First-principles data

Calculations on a sheet of MoSSe with DFT (PBEsol) (remark: doubtful) yield a mean electron effective mass of 0.52 m_e.

Calculations on SnHfPb2O6 in Amm2 with LAK yield a mean electron effective mass of 0.34 m_e.

Calculations on magnesium metasilicate (MgSiO3) in C2/m (biaxially strained by -1% in the (001) plane) with DFT-LDA yield a mean electron effective mass of 0.39 m_e.

Calculations on ordered CaZr0.5Ti0.5O3 in P4mm with DFT (PBE) yield a mean electron effective mass of 0.78 m_e.